Computed values

With HSE06, we obtain for LiZnSeCl (space group R3m) (remark: doubtful) a hole mass (harmonic mean over directions) of 0.372 m_e.

With r²SCAN+D3(BJ), we obtain for Rb2Na4Ag2SO3 (space group Pm, monoclinic) (remark: doubtful) a hole mass (harmonic mean over directions) of 2.023 m_e.

Calculations on Zn4SSeTe2 (space group R3m) with LDA yield a hole mass (harmonic mean over directions) of 0.206 m_e.

Calculations on Rb2CdF2I2 (space group I4/mmm, tetragonal) with r2SCAN (remark: doubtful) yield a hole mass (harmonic mean over directions) of 1.645 m_e.

With vdW-DF-cx, we obtain for Mg2ZrO4 (space group Pbam, orthorhombic) a hole mass (harmonic mean over directions) of 0.914 m_e.

Calculations on LaGa6AlN8 (space group P-42m, tetragonal) with r2SCAN yield a hole mass (harmonic mean over directions) of 1.275 m_e.

With SCAN+rVV10, we obtain for FrCs3At4 (space group Im-3m, cubic) a hole mass (harmonic mean over directions) of 0.798 m_e and an energy of mixing from FrAt and CsAt in the Pm-3m structure of 0.778 meV/atom.

Calculations on Na3Sc2AlSb3H3 (space group R3, rhombohedral) with PBEsol yield a hole mass (harmonic mean over directions) of 0.546 m_e.

With rVV10, we obtain for In2Al4Se3S3 (space group Cm) a hole mass (harmonic mean over directions) of 0.834 m_e, a shear modulus (Hill average) of 14.15 GPa, a Young's modulus (Hill average) of 36.22 GPa, a highest zone-centre vibration of the computed cell of 441.9 cm⁻¹, an energy of mixing from InAl2S3 and InAl2Se3 in the C2/m structure of -6.396 meV/atom and a Poisson's ratio (Hill average) of 0.280.

With WC, we obtain for TiRuAl2 (space group F-43m, cubic) a hole mass (harmonic mean over directions) of 0.610 m_e.

Calculations on InGa4Sb3Te3 (space group Pmm2, orthorhombic) with r2SCAN yield a hole mass (harmonic mean over directions) of 0.436 m_e, a highest zone-centre vibration of the computed cell of 227.8 cm⁻¹ and an energy of mixing from Ga5Sb3Te3 and In5Sb3Te3 in the Pmm2 structure of 14.34 meV/atom.

With TASK, we obtain for Mg2SrS3 (space group P-3m1, trigonal) a hole mass (harmonic mean over directions) of 0.606 m_e.

With vdW-DF2, we obtain for ordered SiS0.5Se1.5 (space group Cm, monoclinic) a hole mass (harmonic mean over directions) of 1.706 m_e.

Calculations on GaAl3P3Sb (space group R3m) with PBEsol yield a hole mass (harmonic mean over directions) of 0.254 m_e, a shear modulus (Hill average) of 41.18 GPa, a Young's modulus (Hill average) of 104.5 GPa, an elastic constant C11 of 137.0 GPa, an elastic constant C12 of 47.53 GPa and an elastic constant C13 of 40.97 GPa.

With PBEsol, we obtain for ordered K2PdTe1.5Se0.5 (space group Cm, monoclinic) (remark: doubtful) a hole mass (harmonic mean over directions) of 0.486 m_e.

With r2SCAN, we obtain for ordered Mg0.5Cd0.5As2 (space group F222, orthorhombic) (1 + 1 superlattice) a hole mass (harmonic mean over directions) of 0.261 m_e and a highest zone-centre vibration of the computed cell of 270.8 cm⁻¹.